First-principles data

rhombohedral Bi2Te3 [R-3m], interstitial Ru, with the pure elements as reservoirs by hybrid DFT (HSE06) (remark: a lower state may be missing; a hybrid suits this metal reservoir poorly; not checked against measurements) → formation energy with the Fermi level at midgap 1.10 eV, ground-state defect charge for EF − EV = Eg/2 2 e, ΔEf(q = +2) with the Fermi energy at the VBM 0.23 eV, ΔEf(q = +1) with the Fermi energy at the VBM 0.83 eV, ΔEf(q = 0) with the Fermi energy at the VBM 1.57 eV, ΔEf(q = -2) with the Fermi energy at the VBM 3.18 eV
cubic boron arsenide [F-43m, no. 216], iridium substitutional on boron (Ir_{B}), using elemental reference phases for the atomic chemical potentials by hybrid DFT (HSE06) (remark: a hybrid suits this metal reservoir poorly; not checked against measurements) → formation energy with the Fermi level at midgap 2.86 eV, ground-state defect charge for EF − EV = Eg/2 0.00 e, ΔEf(q = +2) with the Fermi energy at the VBM 2.11 eV, ΔEf(q = +1) with the Fermi energy at the VBM 2.18 eV, ΔEf(q = 0) with the Fermi energy at the VBM 2.86 eV, ΔEf(q = -1) with the Fermi energy at the VBM 4.36 eV
luzonite Ga0.75Al0.25As, iodine substitutional on arsenic (I_{As}), ordered alloy, chemical potentials referenced to the elemental phases by hybrid DFT (HSE06) (remark: not checked against measurements) → formation energy with the Fermi level at midgap 1.82 eV, ground-state defect charge for EF − EV = Eg/2 2 e, ΔEf(q = +2) with the Fermi energy at the VBM 0.15 eV, ΔEf(q = 0) with the Fermi energy at the VBM 3.04 eV
ordered In0.25Al0.75P [P-43m, no. 215], vanadium substitutional on aluminum, ordered alloy, chemical potentials referenced to the elemental phases by r2SCAN with HSE06 band edges (remark: not checked against measurements) → formation energy with the Fermi level at midgap 1.11 eV, ground-state defect charge for EF − EV = Eg/2 0.00 e